Simulation summary

Formula	System	Functional	Remark	Calculated hole-induced band gap change in the pristine host (jellium model, equal carrier density) [eV]	m*$_{h}$,opt of the undoped host at matched carrier density with jellium compensation [m₀]	Bare plasma frequency ω$_{p}$ of the pristine host at equal hole density in a uniform neutralising background [eV]
Si (Fd-3m) with Al on 1.85% of the Si sites (9.2×10²⁰ cm⁻³)	periodic array of neutral dopants, at the undoped r2SCAN lattice, no spin-orbit coupling	HSE06 on r2SCAN geometries	this method missed its lab check	-0.014	0.372	1.85